With hybrid DFT (HSE06), we obtain for non-centrosymmetric orthorhombic ZrO2 (Pca2_1) with a cation-site Al fraction of 12.5%, a compensating O-site vacancy fraction of 3.12% and dopant clustering on adjacent sites (zero external stress, Zr28Al4O62 periodic cell, one domain, index 1 for the long axis and 3 for the polar axis, pointing along P relative to fluorite) (remark: not checked against measurements; uncertain, as one strain is very soft) a 33 component of the piezoelectric strain tensor d of -5.8 pm/V, a 31 component of the piezoelectric strain tensor d of -6.0 pm/V, a 32 component of the piezoelectric strain tensor d of -5.5 pm/V, a 15 component of the piezoelectric strain tensor d of -4.1 pm/V and a 24 component of the piezoelectric strain tensor d of 7.3 pm/V.
Calculations on Ba,Nb-codoped polar orthorhombic ZrO2 (Pca2₁) with 6.25% Ba and 12.5% Nb on the cation sites (fully relaxed, one Zr26Nb4Ba2O64 special quasirandom structure (SQS), single-domain, x_1 along the long axis and x_3 along P, with P referenced to fluorite) with DFT (r2SCAN) (remark: not checked against measurements) yield a 33 component of the piezoelectric strain tensor d of -1.9 pm/V, a 31 component of the piezoelectric strain tensor d of -10.1 pm/V, a 32 component of the piezoelectric strain tensor d of -5.4 pm/V, a 15 component of the piezoelectric strain tensor d of -6.9 pm/V, a 24 component of the piezoelectric strain tensor d of 7.7 pm/V and a clamped-film piezoelectric coefficient d33,f along c of -5.88 pm/V.
With r2SCAN+rVV10, we obtain for aluminum- and titanium-doped Pca2_1 Hf0.5Zr0.5O2 with the two dopants on 6.25% and 3.12% of the cation sites respectively and 1.56% of the O sites vacant for charge compensation (fully relaxed, one Zr15Hf14Al2TiO63 special quasirandom structure (SQS), single-domain, x_1 along the long axis and x_3 along P, with P referenced to fluorite) (remark: not checked against measurements; uncertain, as one strain is very soft) a 33 component of the piezoelectric strain tensor d of -2.4 pm/V, a 31 component of the piezoelectric strain tensor d of -6.8 pm/V, a 32 component of the piezoelectric strain tensor d of -1.7 pm/V, a 15 component of the piezoelectric strain tensor d of -6.8 pm/V and a 24 component of the piezoelectric strain tensor d of 12.3 pm/V.
With hybrid DFT (HSE06), we obtain for Y,P-codoped polar orthorhombic HfO2 (Pca2₁) with 3.12% Y and 3.12% P on the cation sites (fully relaxed, one Hf30YPO64 special quasirandom structure (SQS), single-domain, x_1 along the long axis and x_3 along P, with P referenced to fluorite) (remark: not checked against measurements) a 33 component of the piezoelectric strain tensor d of -1.1 pm/V, a 31 component of the piezoelectric strain tensor d of -5.3 pm/V, a 32 component of the piezoelectric strain tensor d of -1.9 pm/V, a 15 component of the piezoelectric strain tensor d of -3.9 pm/V, a 24 component of the piezoelectric strain tensor d of 5.7 pm/V and a clamped-film piezoelectric coefficient d33,f along c of -3.16 pm/V.
With DFT (r2SCAN), we obtain for P-doped wurtzite GaN (8.33% anion substitution) (monodomain state, Ga48P4N44 cell at its equilibrium lattice parameters) (remark: the same calculation in r2SCAN+rVV10 missed its lab check) a 33 component of the piezoelectric strain tensor d of 2.3 pm/V, a 31 component of the piezoelectric strain tensor d of -1.2 pm/V, a 15 component of the piezoelectric strain tensor d of -2.6 pm/V and a clamped-film piezoelectric coefficient d33,f along c of 1.74 pm/V.
Calculations on lanthanum- and titanium-doped Pca2_1 Hf0.5Zr0.5O2 with the two dopants on 12.5% and 6.25% of the cation sites respectively and 3.12% of the O sites vacant for charge compensation (fully relaxed, one Hf13Zr13La4Ti2O62 special quasirandom structure (SQS), single-domain, x_1 along the long axis and x_3 along P, with P referenced to fluorite) with r2SCAN+rVV10 (remark: not checked against measurements; functionals disagree widely) yield a 33 component of the piezoelectric strain tensor d of -0.1 pm/V and a clamped-film piezoelectric coefficient d33,f along c of -0.17 pm/V.
Calculations on Mg,Ta-codoped polar orthorhombic ZrO2 (Pca2₁) with 6.25% Mg and 12.5% Ta on the cation sites (fully relaxed, one Zr26Ta4Mg2O64 special quasirandom structure (SQS), single-domain, x_1 along the long axis and x_3 along P, with P referenced to fluorite) with r2SCAN+rVV10 (remark: not checked against measurements) yield a 33 component of the piezoelectric strain tensor d of -2.7 pm/V, a 31 component of the piezoelectric strain tensor d of -4.5 pm/V, a 32 component of the piezoelectric strain tensor d of -2.8 pm/V, a 15 component of the piezoelectric strain tensor d of -3.6 pm/V, a 24 component of the piezoelectric strain tensor d of 8.8 pm/V and a clamped-film piezoelectric coefficient d33,f along c of -4.74 pm/V.
With DFT-PBEsol, we obtain for calcium-doped Hf0.75Zr0.25O2 in the polar Pca2_1 phase, Ca on 3.12% of cation sites with compensating V_O on 1.56% of O sites (fully relaxed, one Hf23Zr8CaO63 special quasirandom structure (SQS), single-domain, x_1 along the long axis and x_3 along P, with P referenced to fluorite) (remark: not checked against measurements) a 33 component of the piezoelectric strain tensor d of -2.0 pm/V, a 31 component of the piezoelectric strain tensor d of -1.8 pm/V, a 32 component of the piezoelectric strain tensor d of -2.5 pm/V, a 15 component of the piezoelectric strain tensor d of -2.4 pm/V, a 24 component of the piezoelectric strain tensor d of 7.7 pm/V and a clamped-film piezoelectric coefficient d33,f along c of -3.39 pm/V.